Computed values

| Formula | Symmetry | Theory | Remark | Theoretical VBM–CBM gap [eV] |
|---|---|---|---|---|
| K5BaNbAs4 | Cc | r2SCAN+rVV10 | - | 1.32 |
| Na2AgCrBr6 | R3 | hybrid DFT (HSE06) | - | 2.30 |
| C2H5NO | R3c | hybrid DFT (HSE06) | - | 6.61 |
| MoOBr2 | Immm | r2SCAN+U+rVV10 | - | 0.00 |
| GaBr | C2/m | hybrid DFT (HSE06) | - | 1.17 |
| Ca5Mg2Zn | Pbam | DFT (r2SCAN) | - | 0.00 |
| K3SbS4 | I-43m | hybrid DFT (HSE06) | - | 3.37 |
| Mg2Rh5GaSi2 | P4/mbm | DFT (r2SCAN) | - | 0.00 |
| Rb2PdI2Cl4 | I4/mmm | r2SCAN+rVV10 | - | 0.72 |
| Th3Bi2N2 | C2/m | hybrid DFT (HSE06) | - | 0.00 |
| FrS2AtO8 | C2/m | hybrid DFT (HSE06) | - | 3.94 |
| TbInO3 | P63cm | hybrid DFT (HSE06) | 4f levels left out | 3.52 |
| La5NS4 | R-3m | DFT (r2SCAN) | - | 0.00 |
| C32H28Co3N6O10 | P-1 | r2SCAN+rVV10 | - | 1.18 |
| SeS | C2 | hybrid DFT (HSE06) | - | 2.20 |
| Y6Cu2Ga | Immm | DFT (r2SCAN) | - | 0.00 |